Calculated properties

La3Y3Zn3Al2Ga [Imm2]
functional: TM
remark: doubtful: it includes the strain energy of another functional's geometry
energy of mixing from LaYZnAl and LaYZnGa in the F-43m structure: -0.701 meV/atom